Computed values

1. glassy WO3, reaction W-O + HBr → W-Br + H-O of one molecule with one W-O bond, typical W–O site, d = 1.69 Å, attacked W coordinated by 5 O, leaving O coordinated by 1 W: r2SCAN on r2SCAN+rVV10 geometries (remark: not checked against measurements; a learned potential made the glass; its cells are open ones, with large voids; the search is unsure in glasses with a metal) encounter complex energy relative to the infinitely separated molecule and glass -0.21 eV
2. the reaction Ti(N(CH3)2)2Cl2* → Ti(CH3NCH2)(N(CH3)2)Cl2* + H* on Si-terminated C54-TiSi2(111) precovered with 3.7 N(CH3)2 per nm², 1.36 nm² cell: r2SCAN+rVV10//rev-vdW-DF2 (remark: the same calculation in rev-vdW-DF2 missed its lab check on clean surfaces' barriers) activation barrier relative to the adsorbed reactant 1.62 eV, ETS relative to the gas-phase reactant 1.10 eV